Simulation summary

cyclo[CCCH2CH2CHCHCH2CH2]* + O* → cyclo[CCCH2CH2CCHCH2CH2]* + OH* on Ir(100); rev-vdW-DF2; C-H bond length in the transition state (breaking bond) 1.39 Å; H-O bond length in the transition state (forming bond) 1.13 Å; abs(ν_imag) at the TS, rigid slab 918 1/cm; Bader charge on the adsorbate in the transition state (net) -0.91 e; zero-point vibrational energy correction to the forward reaction barrier -0.11 eV
reaction Mo((CH3)3CN)2(N(CH3)2)2* → Mo(CH3C(CH2)(CH3)N)((CH3)3CN)(N(CH3)2)2* + H* on Mo(110) precovered with 4.6 CO per nm², surface cell area 1.75 nm²; rev-vdW-DF2; C-H bond length in the transition state (breaking bond) 1.58 Å; abs(ν_imag) at the TS, rigid slab 980 1/cm; Bader charge on the adsorbate in the transition state (net) -1.50 e; zero-point vibrational energy correction to the forward reaction barrier -0.17 eV
EtCp(ads) + O(ads) → cyclo[C(CHCH3)CHCHCHCH](ads) + OH(ads) on Rh(100); rev-vdW-DF2 (remark: a lower path, on which other bonds change too, may exist); C-H bond length in the transition state (breaking bond) 1.35 Å; H-O bond length in the transition state (forming bond) 1.20 Å; abs(ν_imag) at the TS, rigid slab 1082 1/cm; Bader charge on the adsorbate in the transition state (net) -0.71 e; zero-point vibrational energy correction to the forward reaction barrier -0.12 eV
the reaction Sc(Me-amd)Cp2* → Sc(CH3NC(CH3)NCH2)Cp2* + H* on Al/Sc-terminated Al3Sc(111) precovered with 3.4 C2H5 per nm², 2.03 nm² cell, Me-amd: N,N'-dimethylacetamidinate; rev-vdW-DF2; C-H bond length in the transition state (breaking bond) 1.95 Å; abs(ν_imag) at the TS, rigid slab 265 1/cm; Bader charge on the adsorbate in the transition state (net) -0.63 e; zero-point vibrational energy correction to the forward reaction barrier -0.20 eV
CH3CH2I(a) → CH2CH2I(a) + H(a) on Ru(0001) precovered with 1.3 hexafluoroacetylacetonato ligands/nm², 1.59 nm² cell, hfac: hexafluoroacetylacetonate; rev-vdW-DF2 (remark: a reactant or product has no intact minimum; further bonds break past the saddle); C-H bond length in the transition state (breaking bond) 1.19 Å; abs(ν_imag) at the TS, rigid slab 51 1/cm; Bader charge on the adsorbate in the transition state (net) 0.12 e; zero-point vibrational energy correction to the forward reaction barrier -0.12 eV
the reaction Hf(CH3)* → Hf(CH2)* + H* on Si-terminated HfSi(210) (axes b < c < a); rev-vdW-DF2; C-H bond length in the transition state (breaking bond) 1.75 Å; abs(ν_imag) at the TS, rigid slab 723 1/cm; Bader charge on the adsorbate in the transition state (net) -0.13 e; zero-point vibrational energy correction to the forward reaction barrier -0.16 eV
reaction Ni(Me-amd)2* → Ni(CH3NC(CH3)NCH2)(Me-amd)* + H* on Al/Ni-terminated NiAl(110) precovered with 12.2 Al per nm², 1.64 nm² cell, Me-amd: N,N'-dimethylacetamidinate; rev-vdW-DF2 (remark: the surface itself rearranges); C-H bond length in the transition state (breaking bond) 1.70 Å; abs(ν_imag) at the TS, rigid slab 1050 1/cm; Bader charge on the adsorbate in the transition state (net) -3.45 e; zero-point vibrational energy correction to the forward reaction barrier -0.19 eV
reaction Ni(CH2CHCH2)(Cp)* → Ni(CH2CHCH)(Cp)* + H* on Si-terminated NiSi2(111) precovered with 5.2 H per nm², surface cell area 1.15 nm²; rev-vdW-DF2; C-H bond length in the transition state (breaking bond) 1.51 Å; abs(ν_imag) at the TS, rigid slab 701 1/cm; Bader charge on the adsorbate in the transition state (net) -0.76 e; zero-point vibrational energy correction to the forward reaction barrier -0.21 eV
reaction CH3* → CH2* + H* on Si-terminated Mo3Si(110) precovered with 7.4 CH3 per nm², surface cell area 1.35 nm²; rev-vdW-DF2 (remark: the layer has a lower arrangement that the search missed; the barrier may be too high, as the path starts above the reactants' lowest state); C-H bond length in the transition state (breaking bond) 1.70 Å; abs(ν_imag) at the TS, rigid slab 820 1/cm; Bader charge on the adsorbate in the transition state (net) -1.03 e; zero-point vibrational energy correction to the forward reaction barrier -0.14 eV